## N dangling bond (backed by two Si) near the interface of SiO2 on Si3N4 (model 2), a-Si₃N₄ side of interface 2, d = 2.9 Å
r2SCAN meta-GGA results
remark: one site in one model; the glass itself may hold the carrier; the same calculation in HSE06 missed its lab check
transition level above valence band of amorphous Si3N4 (0/-1): 0.47 eV